{"formula": "L12 Ni3Ge", "sg": "Pm-3m", "case": "(111) surface, ending in Ni3Ge over Ni3Ge", "xc": "r2SCAN meta-GGA", "electron work function [eV]": 4.91}
{"formula": "(101) La4GeSe3 surface", "sg": "I4/mmm", "case": "LaSe-terminated, with LaGe beneath", "xc": "r²SCAN+rVV10", "electron work function [eV]": 2.61}
{"formula": "(101) Sr3FeRhO7 surface", "sg": "I4mm", "case": "FeO-terminated, with O and Sr beneath", "xc": "r2SCAN meta-GGA", "electron work function [eV]": 4.17}
{"formula": "PrPdZn", "sg": "P-62m", "case": "(11-21) surface, ending in 2 Pd over 2 Pr", "xc": "r2SCAN meta-GGA", "electron work function [eV]": 3.15}
{"formula": "(11-20) In6Bi surface", "sg": "R-3", "case": "In-terminated, with In and In beneath", "xc": "r2SCAN meta-GGA", "electron work function [eV]": 3.90}
{"formula": "(112) MgHfPt6 surface", "sg": "P4/mmm", "case": "MgHfPt6-terminated, with MgHfPt6 beneath", "xc": "r2SCAN meta-GGA", "electron work function [eV]": 4.98}
{"formula": "(111) TbCu4Au surface", "sg": "F-43m", "case": "terminated by 3 Cu, with Tb beneath", "xc": "r2SCAN meta-GGA", "electron work function [eV]": 4.73}
{"formula": "La4Ni3O10", "sg": "I4/mmm", "case": "(001) surface, ending in LaO over NiO2, LaO, NiO2, La and O", "xc": "r2SCAN meta-GGA", "electron work function [eV]": 3.08}
{"formula": "ScTi2N", "sg": "Cmmm", "case": "(110) surface, ending in Sc over Ti", "xc": "r2SCAN meta-GGA", "electron work function [eV]": 3.36}
{"formula": "(111) half-Heusler ErPtBi surface", "case": "Bi-terminated, with Pt beneath", "xc": "r2SCAN meta-GGA", "electron work function [eV]": 4.74}
{"formula": "GdCo2Si2", "sg": "I4/mmm", "case": "(101) surface, ending in Si over Co", "xc": "r2SCAN meta-GGA", "electron work function [eV]": 4.93}
{"formula": "(100) CaPd3O4 surface", "sg": "Pm-3n", "case": "terminated by half a layer of CaPd2, with PdO4 beneath", "xc": "r2SCAN meta-GGA", "electron work function [eV]": 3.68}
{"formula": "(0001) β-Nb2C surface", "case": "terminated by 3 Nb, with 2 C beneath", "xc": "r2SCAN meta-GGA", "electron work function [eV]": 4.49}
{"formula": "(021) Sr4Ca3Sn3N2 surface", "sg": "Cmmm", "case": "Sr-terminated, with Sn beneath", "xc": "r2SCAN meta-GGA", "electron work function [eV]": 2.61}
{"formula": "(001) Y4ScRh5 surface", "sg": "P4/mmm", "case": "terminated by half a layer of Y, with Rh, Y, Rh, Y, Rh and Y beneath", "xc": "r2SCAN meta-GGA", "electron work function [eV]": 2.26}
{"formula": "(112) ThPt2Ge2 surface", "sg": "P4/nmm", "case": "PtGe-terminated, with Th2Pt2Ge2 beneath", "xc": "r2SCAN meta-GGA", "electron work function [eV]": 4.06}
{"formula": "(001) CaCu2Si2 surface", "sg": "I4/mmm", "case": "Ca-terminated, with Si beneath", "xc": "r2SCAN meta-GGA", "electron work function [eV]": 2.73}
{"formula": "Fe6Ga5", "sg": "C2/m", "case": "(110) surface, ending in Ga over Fe", "xc": "r2SCAN meta-GGA", "electron work function [eV]": 4.25}
{"formula": "(101) Ca5MgZn2 surface", "sg": "I4/mcm", "case": "Ca-terminated, with Zn beneath", "xc": "r2SCAN meta-GGA", "electron work function [eV]": 2.78}
{"formula": "(110) L12 ZrIr3 surface", "sg": "Pm-3m", "case": "terminated by 2 Ir, with ZrIr beneath", "xc": "r2SCAN meta-GGA", "electron work function [eV]": 4.66}
{"formula": "(100) A15 Nb3Sb surface", "case": "Nb2Sb-terminated, with Nb beneath", "xc": "r2SCAN meta-GGA", "electron work function [eV]": 3.96}
{"formula": "MgZr3PdPt2Al2", "sg": "Amm2", "case": "(011) surface, ending in Pt over Zr, Zr, Pt and Al", "xc": "r2SCAN meta-GGA", "electron work function [eV]": 4.41}
{"formula": "(111) ScRh3C surface", "sg": "Pm-3m", "case": "ScRh3-terminated, with C beneath", "xc": "r2SCAN meta-GGA", "electron work function [eV]": 4.86}
{"formula": "(20-1) La3Ga4Al2 surface", "sg": "C2/m", "case": "Ga-terminated, with La beneath", "xc": "r2SCAN meta-GGA", "electron work function [eV]": 3.80}